Simulation summary

unsupported 6-cation-layer slab model of the (11-20) surface of α-Ga2O3 (corundum, R-3c), indexed with a = 5.0 Å, b = 5.0 Å, c = 13.4 Å, coverage of 2 H2O per 39 Å² on each surface
functional: r2SCAN+rVV10
remark: this method missed its lab check
γ_surf (mean of both faces, relative to the crystal and free H2O at 0 K): 0.41 J m-2
ΔE_ads per H2O vs. the bare slab (exothermic if negative): -1.808 eV

a-SiO2 (4.1 OH/nm²), reaction O-H* + HfCpCl3 → O-Hf(C5H5)Cl2* + HCl (HfCpCl3 = trichloro(cyclopentadienyl)hafnium) at a full inhibitor layer of acetic acid (bound by AcOH + OH* → C2H3O2* + H2O; 3.4 per nm²), cell footprint 1.45 nm²
functional: optB88-vdW//r2SCAN+rVV10
remark: not checked against measurements; one patch of a glass that a learned potential made; the slab has a lower form
ΔEr for forming the adsorbed products from the non-interacting reactants: 0.46 eV

a-Al2O3 (7.2 OH/nm²), reaction OctPO3H2 → C8H18O3P* + H* (by O-H scission; OctPO3H2 = octylphosphonic acid), cell footprint 2.22 nm²
functional: ωB97M-V//r2SCAN+rVV10
remark: not checked against measurements; one patch of a glass that a learned potential made; other bonds change too; the slab has a lower form
reaction energy from the separated reactants to the adsorbed products, with the surface annealed: -2.84 eV

the reaction BHBr* → BBr* + H* on Mo(110)
functional: rev-vdW-DF2
remark: this method missed its lab check
activation barrier relative to the adsorbed reactant: 0.33 eV

the gas-phase dissociative electron attachment e⁻ + GaCl2(NC4H8) → GaCl2 + NC4H8⁻, ligand: pyrrolidino
functional: ωB97M-V//ωB97X-D3(BJ)
remark: not checked against measurements
minimum energy thermochemically required for the reaction at 0 K: 2.58 eV

amorphous InGaZnO4 of low density (5.53 g/cm³), O atom (bonded to 1 In, 1 Ga and 2 Zn; 3.22 Å from the defect) at interstitial H (charge +1; as a hydroxyl; nearest metals Ga at 2.3 Å, In at 2.8 Å, In at 2.9 Å, In at 3.2 Å and In at 3.3 Å)
functional: r2SCAN
remark: such values missed their lab check; a learned potential made the glass
C_Q(¹⁷O): 1.71 MHz
EFG tensor asymmetry: 0.61

Ge-doped rutile TiO2 (1 Ge replacing Ti in 16 formula units), stress-free, space group Fmmm, the ideal rutile cell's axes a ≤ b
functional: PBEsol on r2SCAN+rVV10 geometries
remark: not checked against measurements
mean Born effective charge Z*aa of Ti: 6.12 e
mean Born effective charge Z*bb of Ti: 6.12 e
average Born effective charge of Ti along the c axis: 7.51 e
mean Born effective charge Z*aa of Ge: 5.20 e
mean Born effective charge Z*bb of Ge: 5.20 e
average Born effective charge of Ge along the c axis: 5.14 e

ordered Hf0.5Zr0.5O2 in Pc, vacancy–magnesium complex (Vac_{O}–Mg_{Hf}), ferroelectric orthorhombic phase with alternating (001) planes of Hf and Zr, q = 0, at the O site neighboring 2 Hf at 2.04–2.13 Å and 1 Zr at 2.17 Å
functional: r2SCAN
remark: such values missed their lab check
O 1s XPS binding energy shift from the pristine host (initial-state approximation, one atom 2.0 Å away from the defect center): -0.11 eV
initial-state O 1s core-level binding-energy shift relative to the perfect crystal (single atom 2.4 Å from the defect center, lower value of the 2 inequivalent sites at that distance): -0.39 eV
initial-state ΔEB(O 1s) w.r.t. perfect crystal (one atom at r = 2.4 Å from defect center, higher-valued of 2 site types at this r): -0.30 eV
O 1s XPS binding energy shift from the pristine host (initial-state approximation, one atom 2.5 Å away from the defect center): -0.44 eV
initial-state O 1s core-level binding-energy shift relative to the perfect crystal (single atom 2.8 Å from the defect center, lower value of the 2 inequivalent sites at that distance): -0.51 eV
initial-state ΔEB(O 1s) w.r.t. perfect crystal (one atom at r = 2.8 Å from defect center, higher-valued of 2 site types at this r): 0.18 eV

clean (-111) surface of monoclinic HfO2, one impact of a neutral 25 eV H atom, incident along the normal, aimed at a point 0.1 Å from the highest Hf atom, on a line that passes 1.69 Å from O at the top and 0.10 Å from Hf 0.9 Å below the top, slab at 0 K, depths below the host's highest atom, negative above it
functional: r2SCAN molecular dynamics
remark: one trajectory, not a mean
instantaneous separation r between the projectile and its nearest neighbour at 0.1 fs: 3.28 Å
instantaneous separation r between the projectile and its nearest neighbour at 1 fs: 2.76 Å
instantaneous separation r between the projectile and its nearest neighbour at 1.9 fs: 2.29 Å
instantaneous separation r between the projectile and its nearest neighbour at 2.9 fs: 1.82 Å
instantaneous separation r between the projectile and its nearest neighbour at 3.8 fs: 1.20 Å
instantaneous separation r between the projectile and its nearest neighbour at 4.7 fs: 0.84 Å

intermediate of the gas-phase ligand exchange Ir(acac)(CO)2 + BH3 → IrH(CO)2 + BH2OC(CH3)(CHC(CH3)(O)), singlet, with both the old and the new bonds; acac: acetylacetonate
functional: ωB97X-D3(BJ)
distance between the Ir and O atoms whose bond is broken in the reaction: 2.07 Å
Mayer bond order of the Ir–O bond broken in the reaction: 0.35
distance between the B and H atoms whose bond is broken in the reaction: 1.29 Å
Mayer bond order of the B–H bond broken in the reaction: 0.71
iridium–hydrogen distance for the bond that the reaction forms: 1.90 Å
Mayer bond index of the Ir-H bond that the reaction creates: 0.27

V_O in amorphous In-Ga-O (In:Ga = 1:1 at. ratio), mean over samples
functional: HISS
remark: a learned potential made the glass; not checked against measurements
long-range migration barrier from the lowest-energy site, charge state +2: 1.65 eV

decomposition of CH3CH2CH* to CH3CH2C* and H* on the Sc/Si-terminated (010) surface of ScSi indexed with c < a < b
functional: rev-vdW-DF2
remark: this method missed its lab check; the program warned about an electronic state
activation barrier relative to the adsorbed reactant: 0.88 eV

CsCl-type ruthenium monosilicide in Pm-3m
functional: r2SCAN + spin-orbit coupling
remark: not checked against measurements
product of bulk resistivity and electron mean free path, ρ₀λ, for constant mean free path: 18.3 ×10⁻¹⁶ Ω m²

amorphous In-Ga-O with In:Ga = 2:1, O atom (bonded to 3 In; to 3 In and 1 Ga without the defect; 2.90 Å from the defect) at interstitial H (charge +1; as a hydroxyl; nearest metals In at 2.6 Å, In at 2.6 Å, In at 2.9 Å, In at 3.2 Å and Ga at 3.4 Å)
functional: LAK on r2SCAN geometries
remark: such values missed their lab check; a learned potential made the glass
C_Q(¹⁷O): 2.15 MHz

Ir(111) with an adatom, reaction Ir(HCOO)2* + HCOOH(g) → Ir(HCOO)3* + 0.5 H2(g) at the added Ir atom (originally bonded to 3 Ir), 1.59 nm² cell
functional: r2SCAN+rVV10
remark: not checked against measurements; a state may be metastable
ΔE_rxn for the ligand-uptake step: -0.92 eV

gas-phase abstraction reaction of AlF3 with CH3 to give AlF2 and CH3F
functional: PW6B95-D3(BJ)//ωB97X-D3(BJ)
enthalpy of reaction at 298 K: 168.3 kJ mol⁻¹

c-boron nitride, interstitial oxygen, q = +1, 1 unpaired spin, defect density 1e20 cm⁻³, without phonon-carrier scattering
functional: HSE06 (partly with r2SCAN force constants) + T-matrix and Boltzmann transport
remark: the same calculation in r2SCAN missed its lab check on dopants that give free carriers; the defect's scattering is probably a little low; leaves out scattering by the defect's spin or reorientation; from a small supercell, whose images affect the defect strongly
lattice thermal conductivity at room temperature with a boundary scattering length of 20 nm: 57.7 W/m·K
lattice thermal conductivity at room temperature with a boundary scattering length of 100 nm: 143 W/m·K
lattice thermal conductivity at room temperature with a boundary scattering length of 1000 nm: 282 W/m·K

N2 adsorbed on a free monolayer of MoS2, coverage 0.72 per nm², intact
functional: RPBE-D3//r2SCAN+rVV10
remark: not checked against measurements
energy of adsorption, negative when adsorption is favorable: -0.11 eV

gaseous Ga(SiCl3)Cl2, name: dichloro(trichlorosilyl)gallium
functional: ωB97M-V without VV10//ωB97X-D3(BJ)
dipole moment: 1.27 D

β-Si3N4(0001) with 6.0 surface NH2 and 6.0 surface NH species per square nanometre, reaction N-SiH(NMe2)2* + H → N-Si(NMe2)2* + H2 (hydrogen abstraction by a radical; following N-H* + SiH(NMe2)3 → N-SiH(NMe2)2* + HNMe2; the grafted Si is bonded to one NH of the surface), cell cross-section 1.50 nm² parallel to the surface
functional: r2SCAN+rVV10
ZPE contribution to the overall reaction energy, with reactants and products both at infinite separation: 0.02 eV

pair of neutral Rb and Cs atoms in vacuum, lowest-energy spin-unrestricted solution found
functional: scalar-relativistic r2SCAN
remark: spin-contaminated, so the true ground state's may differ
net number of unpaired spins at a separation of 0.6 Å: 0.00
net number of unpaired spins at a separation of 1.1 Å: 0.00
net number of unpaired spins at a separation of 1.3 Å: 0.00
net number of unpaired spins at a separation of 1.4 Å: 2

reaction Ru(EtCp)2* → Ru(EtCp)* + (EtCp)* on Ru(0001)
functional: RPBE//rev-vdW-DF2
remark: this method puts whole depositions too far uphill
ΔE of reaction with adsorbates at infinite separation: -1.53 eV

added Li atom in a-SiCN:H (H content 39 at.%), charge state +1, EF at midgap, averaged over the lowest-energy site of each cell
functional: r2SCAN
remark: not checked against measurements; the glass is a bond-switching model; the glass settled further in some cells
solution energy with bulk lithium as the reference state: -0.51 eV
incorporation energy relative to an isolated Li atom: -2.09 eV

monoclinic P21/c ZrO2 with 6.25% cation-site Al doping and 1.56% of O sites vacant for charge compensation, in-plane lattice fixed to the polar phase's (001) plane at -3% biaxial strain, most stable orientation of this phase, one Zr30Al2O63 special quasirandom structure
functional: PBEsol
remark: not checked against measurements
energy referenced to the polar Pca21 film: -35.6 meV per formula unit